Computed values

Formula	Case	Functional	Remark	Result
MoH2(EtCp) adsorbed on Mo(110)	-	rev-vdW-DF2	this method missed its lab check	energy of formation from Mo(s), CH4(g) and H2(g) 4.31 eV
CH3NC(CH3)O on the (10-11) surface of ruthenium	-	optB88-vdW//rev-vdW-DF2	the same calculation in rev-vdW-DF2 missed its lab check	energy of formation from CH4(g), NH3(g), H2O(g) and H2(g) 1.39 eV
chlorine substituting for oxygen in amorphous InGaZnO4 with a low density of 5.53 g/cm³	Fermi energy at the conduction band edge, ½Cl2 and ½O2 reference states, O site formerly bound to Ga (1.86 Å), Zn (1.96 Å), In (2.11 Å)	HISS	a learned potential made the glass; not checked against measurements; one site in one model	E_form, charge state +1 1.81 eV; E_form, charge state -1 1.92 eV